## amorphous SiO2 with 4.1 OH per nm², surface O atom (bonded to H and Si, and to Mg of the adsorbate; level with the adsorbate-free surface's top heavy atom; one of 2 alike) beside intact adsorbed MgCp2, coverage 0.69 per nm²
r2SCAN on r2SCAN+rVV10 geometries results
remark: one small patch, and a learned potential made the glass; the surface is metastable, as it has a lower form; partly dissociated, with a bond stretched by over 18%
Bader atomic charge q(O) in the electronic ground state: -1.53 e
Bader charge on O in the core-hole state, including the charge of the hole: -0.91 e